Calculated properties

formula  symmetry  case  functional  remark  result
hexagonal gallium nitride  -  manganese-fluorine pair (Mn_Ga–Fᵢ), charge -1, spin 2, about Cs symmetry, nucleus: F with 1 Mn at 1.82 Å and 2 Ga at 2.04 Å, part of the defect, 1.82 Å from the atom with the most spin  PBEsol on HSE06 geometries  in a test radical the isotropic part was over 25% off the all-electron value  a_iso(¹⁹F) 6.70 MHz; ¹⁹F dipolar hyperfine coupling T (A∥ = A_iso + 2T) -9.46 MHz
monoclinic ZrO2  P21/c  Cl on O's site next to F on O's site, charge -1, spin 1/2, on the O site with 3 Zr at a mean 2.09 Å and the O site with 3 Zr at a mean 2.09 Å, about C1 symmetry, nucleus: F with 3 Zr at 2.16 to 2.35 Å, part of the defect, 4.63 Å from the atom with the most spin  DD-PBE0 on HSE06 geometries  this charge is never the stable one  a_iso(¹⁹F) 3.93 MHz; ¹⁹F dipolar hyperfine coupling T (A∥ = A_iso + 2T) 1.53 MHz; integrated spin magnetization in the atom's Voronoi volume 0.001 electrons
A-type lanthana  -  fluorine-zirconium pair (F_O–Zr_La), charge +1, spin 1/2, on the O site with 6 La at a mean 2.73 Å, about C1 symmetry, nucleus: F with 5 La at 2.62 to 2.92 Å and 2 O at 2.95 to 3.00 Å, part of the defect, 3.32 Å from the atom with the most spin  r2SCAN on HSE06 geometries  in a test radical the isotropic part was over 25% off the all-electron value  a_iso(¹⁹F) 10.8 MHz; ¹⁹F dipolar hyperfine coupling T (A∥ = A_iso + 2T) 2.16 MHz